| crystal | case | functional | remark | isotropic ⁸⁹Y hyperfine coupling a [MHz] | axial ⁸⁹Y hyperfine coupling b (A∥ = a + 2b) [MHz] |
|---|---|---|---|---|---|
| C-type yttrium oxide | pair made of an Y vacancy and a substitutional Si impurity at the Y site, charge -1, spin 1/2, on the Y site with 6 O at a mean 2.28 Å and the Y site with 6 O at a mean 2.28 Å, about C1 symmetry, nucleus: Y with 6 O at 2.24 to 2.33 Å, 4.96 Å from the atom with the most spin | HSE06 | this charge is never the stable one; the isotropic part lacks core polarization | -1.05 | -0.41 |